Relaxed structures from a DFT study of GaMe3 adsorbed on diamond(111), with one H on each top C atom

They can include metastable forms and reference structures, such as a clean host or a free molecule. Learned potentials proposed many of the starting structures, and made any amorphous part.

A slab (C99GaH41), relaxed in r2SCAN+rVV10 with the first 48 atoms held:
141
Lattice="10.0616 0 0 -5.0308 8.7136 0 0 0 28" pbc="T T F"
H 1.258 0.726 5
H 3.773 0.726 5
H 6.288 0.726 5
H 8.804 0.726 5
H 0 2.905 5
H 2.515 2.905 5
H 5.031 2.905 5
H 7.546 2.905 5
H -1.258 5.083 5
H 1.258 5.083 5
H 3.773 5.083 5
H 6.288 5.083 5
H -2.515 7.261 5
H 0 7.261 5
H 2.515 7.261 5
H 5.031 7.261 5
C 1.258 0.726 6.101
C 3.773 0.726 6.101
C 6.288 0.726 6.101
C 8.804 0.726 6.101
C 0 2.905 6.101
C 2.515 2.905 6.101
C 5.031 2.905 6.101
C 7.546 2.905 6.101
C -1.258 5.083 6.101
C 1.258 5.083 6.101
C 3.773 5.083 6.101
C 6.288 5.083 6.101
C -2.515 7.261 6.101
C 0 7.261 6.101
C 2.515 7.261 6.101
C 5.031 7.261 6.101
C 0 0 6.615
C 2.515 0 6.615
C 5.031 0 6.615
C 7.546 0 6.615
C -1.258 2.178 6.615
C 1.258 2.178 6.615
C 3.773 2.178 6.615
C 6.288 2.178 6.615
C -2.515 4.357 6.615
C 0 4.357 6.615
C 2.515 4.357 6.615
C 5.031 4.357 6.615
C -3.773 6.535 6.615
C -1.258 6.535 6.615
C 1.258 6.535 6.615
C 3.773 6.535 6.615
C 0 0 8.155
C 2.515 0 8.155
C 5.031 0 8.155
C 7.546 0 8.156
C -1.258 2.178 8.155
C 1.257 2.178 8.155
C 3.773 2.178 8.155
C 6.288 2.178 8.155
C -2.515 4.357 8.155
C 0 4.357 8.156
C 2.515 4.357 8.155
C 5.031 4.357 8.155
C -3.773 6.535 8.155
C -1.258 6.535 8.155
C 1.258 6.535 8.155
C 3.773 6.535 8.155
C 0 1.452 8.668
C 2.515 1.452 8.667
C 5.031 1.452 8.668
C 7.546 1.452 8.668
C -1.258 3.631 8.668
C 1.258 3.631 8.667
C 3.773 3.63 8.667
C 6.288 3.631 8.668
C -2.516 5.809 8.668
C 0 5.809 8.668
C 2.515 5.809 8.668
C 5.031 5.809 8.668
C -3.773 7.987 8.668
C -1.258 7.987 8.668
C 1.258 7.987 8.668
C 3.773 7.987 8.668
C 0 1.452 10.214
C 2.515 1.451 10.214
C 5.031 1.452 10.214
C 7.546 1.452 10.216
C -1.258 3.631 10.214
C 1.257 3.631 10.215
C 3.774 3.631 10.215
C 6.289 3.631 10.216
C -2.516 5.809 10.216
C 0 5.809 10.216
C 2.515 5.809 10.215
C 5.031 5.809 10.215
C -3.773 7.987 10.216
C -1.258 7.987 10.214
C 1.258 7.987 10.216
C 3.773 7.987 10.216
C 1.257 0.726 10.703
C 3.774 0.726 10.701
C 6.288 0.726 10.703
C 8.804 0.726 10.703
C -0.001 2.904 10.701
C 2.515 2.904 10.695
C 5.031 2.904 10.702
C 7.546 2.904 10.703
C -1.258 5.082 10.703
C 1.258 5.083 10.703
C 3.773 5.083 10.701
C 6.288 5.083 10.703
C -2.515 7.261 10.703
C 0 7.261 10.703
C 2.515 7.261 10.703
C 5.031 7.261 10.703
H 1.258 0.727 11.807
H 3.773 0.726 11.802
H 6.287 0.726 11.807
H 8.805 0.727 11.807
H -0.001 2.904 11.802
H 2.514 2.905 11.807
H 5.029 2.903 11.807
H 7.548 2.905 11.808
H -1.258 5.081 11.807
H 1.259 5.082 11.808
H 3.774 5.084 11.803
H 6.287 5.084 11.807
H -2.514 7.262 11.807
H -0.001 7.263 11.808
H 2.516 7.26 11.807
H 5.03 7.26 11.808
H 2.943 0.239 14.031
H 0.164 2.006 14.044
H 0.246 3.782 14.036
H 4.641 4.356 14.019
H 4.519 1.062 14.056
H 3.142 5.307 14.105
Ga 2.611 2.787 14.369
C 3.517 1.047 14.489
C 0.651 2.875 14.489
C 3.667 4.437 14.504
H 3.628 0.804 15.552
H 0.38 2.893 15.55
H 3.85 4.627 15.568

A slab (C99GaH41), relaxed in r2SCAN+rVV10 with the first 48 atoms held:
141
Lattice="10.0616 0 0 -5.0308 8.7136 0 0 0 28" pbc="T T F"
H 1.258 0.726 5
H 3.773 0.726 5
H 6.288 0.726 5
H 8.804 0.726 5
H 0 2.905 5
H 2.515 2.905 5
H 5.031 2.905 5
H 7.546 2.905 5
H -1.258 5.083 5
H 1.258 5.083 5
H 3.773 5.083 5
H 6.288 5.083 5
H -2.515 7.261 5
H 0 7.261 5
H 2.515 7.261 5
H 5.031 7.261 5
C 1.258 0.726 6.101
C 3.773 0.726 6.101
C 6.288 0.726 6.101
C 8.804 0.726 6.101
C 0 2.905 6.101
C 2.515 2.905 6.101
C 5.031 2.905 6.101
C 7.546 2.905 6.101
C -1.258 5.083 6.101
C 1.258 5.083 6.101
C 3.773 5.083 6.101
C 6.288 5.083 6.101
C -2.515 7.261 6.101
C 0 7.261 6.101
C 2.515 7.261 6.101
C 5.031 7.261 6.101
C 0 0 6.615
C 2.515 0 6.615
C 5.031 0 6.615
C 7.546 0 6.615
C -1.258 2.178 6.615
C 1.258 2.178 6.615
C 3.773 2.178 6.615
C 6.288 2.178 6.615
C -2.515 4.357 6.615
C 0 4.357 6.615
C 2.515 4.357 6.615
C 5.031 4.357 6.615
C -3.773 6.535 6.615
C -1.258 6.535 6.615
C 1.258 6.535 6.615
C 3.773 6.535 6.615
C 0 0 8.156
C 2.515 0 8.156
C 5.031 0 8.155
C 7.546 0 8.155
C -1.258 2.178 8.155
C 1.258 2.178 8.156
C 3.773 2.178 8.155
C 6.288 2.178 8.155
C -2.516 4.357 8.155
C 0 4.357 8.155
C 2.515 4.357 8.155
C 5.031 4.357 8.155
C -3.773 6.535 8.155
C -1.258 6.535 8.155
C 1.258 6.535 8.155
C 3.773 6.535 8.155
C 0 1.452 8.668
C 2.515 1.452 8.668
C 5.03 1.452 8.668
C 7.546 1.452 8.668
C -1.258 3.63 8.668
C 1.258 3.631 8.668
C 3.773 3.63 8.668
C 6.288 3.631 8.668
C -2.516 5.809 8.668
C 0 5.809 8.667
C 2.515 5.809 8.667
C 5.031 5.809 8.668
C -3.773 7.987 8.668
C -1.258 7.987 8.668
C 1.258 7.987 8.667
C 3.773 7.987 8.668
C 0 1.452 10.216
C 2.515 1.452 10.216
C 5.031 1.452 10.214
C 7.546 1.452 10.214
C -1.258 3.631 10.214
C 1.258 3.63 10.216
C 3.773 3.631 10.214
C 6.288 3.631 10.216
C -2.516 5.809 10.214
C 0 5.809 10.215
C 2.516 5.809 10.215
C 5.031 5.809 10.214
C -3.773 7.987 10.216
C -1.258 7.988 10.215
C 1.258 7.988 10.215
C 3.773 7.988 10.216
C 1.258 0.726 10.703
C 3.773 0.726 10.703
C 6.288 0.727 10.702
C 8.803 0.726 10.703
C 0 2.905 10.703
C 2.516 2.905 10.703
C 5.031 2.904 10.703
C 7.546 2.904 10.703
C -1.258 5.082 10.702
C 1.258 5.083 10.7
C 3.774 5.082 10.702
C 6.289 5.083 10.703
C -2.515 7.261 10.703
C 0 7.261 10.7
C 2.515 7.261 10.7
C 5.031 7.261 10.703
H 1.258 0.726 11.807
H 3.774 0.726 11.807
H 6.288 0.728 11.803
H 8.803 0.726 11.807
H -0.001 2.905 11.807
H 2.516 2.905 11.807
H 5.031 2.904 11.807
H 7.546 2.905 11.807
H -1.26 5.082 11.803
H 1.258 5.08 11.807
H 3.775 5.082 11.804
H 6.288 5.083 11.807
H -2.515 7.26 11.807
H -0.003 7.263 11.807
H 2.518 7.263 11.807
H 5.03 7.26 11.807
H 5.359 0.234 14.028
H 7.135 0.248 14.047
H -0.394 4.565 14.033
H 2.883 4.588 14.039
H -1.294 6.097 14.034
H 3.759 6.133 14.031
Ga 1.23 6.549 14.38
C -0.461 5.556 14.486
C 2.935 5.582 14.487
C 1.215 8.51 14.489
H 6.231 0.075 15.549
H -0.703 5.412 15.545
H 3.181 5.448 15.546

A slab (C99GaH41), relaxed in r2SCAN+rVV10 with the first 48 atoms held:
141
Lattice="10.0616 0 0 -5.0308 8.7136 0 0 0 28" pbc="T T F"
H 1.258 0.726 5
H 3.773 0.726 5
H 6.288 0.726 5
H 8.804 0.726 5
H 0 2.905 5
H 2.515 2.905 5
H 5.031 2.905 5
H 7.546 2.905 5
H -1.258 5.083 5
H 1.258 5.083 5
H 3.773 5.083 5
H 6.288 5.083 5
H -2.515 7.261 5
H 0 7.261 5
H 2.515 7.261 5
H 5.031 7.261 5
C 1.258 0.726 6.101
C 3.773 0.726 6.101
C 6.288 0.726 6.101
C 8.804 0.726 6.101
C 0 2.905 6.101
C 2.515 2.905 6.101
C 5.031 2.905 6.101
C 7.546 2.905 6.101
C -1.258 5.083 6.101
C 1.258 5.083 6.101
C 3.773 5.083 6.101
C 6.288 5.083 6.101
C -2.515 7.261 6.101
C 0 7.261 6.101
C 2.515 7.261 6.101
C 5.031 7.261 6.101
C 0 0 6.615
C 2.515 0 6.615
C 5.031 0 6.615
C 7.546 0 6.615
C -1.258 2.178 6.615
C 1.258 2.178 6.615
C 3.773 2.178 6.615
C 6.288 2.178 6.615
C -2.515 4.357 6.615
C 0 4.357 6.615
C 2.515 4.357 6.615
C 5.031 4.357 6.615
C -3.773 6.535 6.615
C -1.258 6.535 6.615
C 1.258 6.535 6.615
C 3.773 6.535 6.615
C 0 0 8.155
C 2.515 0 8.155
C 5.031 0 8.155
C 7.546 0 8.155
C -1.258 2.178 8.155
C 1.258 2.178 8.155
C 3.773 2.178 8.155
C 6.288 2.178 8.155
C -2.515 4.357 8.155
C 0 4.357 8.155
C 2.515 4.357 8.156
C 5.031 4.357 8.156
C -3.773 6.535 8.155
C -1.258 6.535 8.155
C 1.258 6.535 8.155
C 3.773 6.535 8.156
C 0 1.452 8.668
C 2.515 1.452 8.668
C 5.031 1.452 8.668
C 7.546 1.452 8.668
C -1.258 3.63 8.668
C 1.258 3.631 8.668
C 3.773 3.631 8.668
C 6.288 3.631 8.668
C -2.516 5.809 8.668
C 0 5.809 8.668
C 2.515 5.809 8.668
C 5.031 5.809 8.668
C -3.773 7.987 8.668
C -1.258 7.987 8.667
C 1.258 7.987 8.668
C 3.773 7.987 8.668
C 0 1.452 10.215
C 2.515 1.452 10.215
C 5.031 1.452 10.215
C 7.546 1.452 10.215
C -1.258 3.63 10.214
C 1.257 3.63 10.216
C 3.773 3.631 10.216
C 6.289 3.63 10.216
C -2.515 5.808 10.215
C 0 5.809 10.215
C 2.515 5.809 10.216
C 5.031 5.809 10.216
C -3.774 7.988 10.215
C -1.258 7.987 10.215
C 1.258 7.988 10.215
C 3.773 7.988 10.216
C 1.257 0.726 10.702
C 3.773 0.726 10.7
C 6.289 0.726 10.702
C 8.804 0.726 10.703
C 0 2.904 10.703
C 2.515 2.904 10.703
C 5.031 2.904 10.703
C 7.546 2.904 10.703
C -1.258 5.082 10.702
C 1.258 5.083 10.703
C 3.773 5.083 10.703
C 6.289 5.083 10.703
C -2.515 7.261 10.7
C 0 7.261 10.7
C 2.515 7.261 10.703
C 5.031 7.261 10.703
H 1.256 0.727 11.804
H 3.773 0.729 11.807
H 6.29 0.727 11.804
H 8.804 0.727 11.807
H -0.001 2.904 11.807
H 2.515 2.904 11.807
H 5.031 2.904 11.807
H 7.547 2.904 11.807
H -1.258 5.08 11.803
H 1.257 5.083 11.807
H 3.773 5.083 11.807
H 6.289 5.083 11.807
H -2.518 7.259 11.807
H 0.002 7.26 11.807
H 2.515 7.262 11.807
H 5.031 7.262 11.807
H 5.353 1.269 14.027
H -0.318 5.599 14.024
H -3.799 8.352 14.018
H 2.08 1.199 14.063
H -2.093 5.546 14.056
H 1.249 8.468 14.053
Ga -1.268 7.976 14.392
C 2.039 0.197 14.494
C 5.435 0.286 14.494
C -1.211 6.015 14.494
H 1.775 0.309 15.552
H 5.671 0.449 15.552
H -1.182 5.731 15.552
